First-principles data

With r²SCAN+D3(BJ)-ATM, we obtain for ordered In<sub>0.5</sub>Ga<sub>0.5</sub>Sn (P4/mmm) (remark: doubtful: the k-mesh, or the interpolation on it, may be too coarse) an electronic density of states near the Fermi level (within about 0.4 eV) of 0.374 states/eV per atom. Calculations on Ir1 Ta8 (I4/mmm) with optPBE-vdW yield an electronic density of states near the Fermi level (within about 0.4 eV) of 0.921 states/eV per atom. With r²SCAN, we obtain for a substitutional Hf impurity at the Ti site in Al2 N1 Ti6 (Fm-3m) (1 out of 24) (remark: doubtful: the cells may differ in a second way, such as a distortion that only some of them made, so their differences needn't come from the stated change) an electronic density of states near the Fermi level (within about 0.4 eV) of 0.951 states/eV per atom. Calculations on a neutral Ru-on-Pt antisite defect (next to 8 Al and 2 Cu) in Al8 Cu1 Pt2 Ru1 (P422) (24-atom host supercell) with HSE06 yield an electronic density of states near the Fermi level (within about 0.4 eV) of 0.334 states/eV per atom.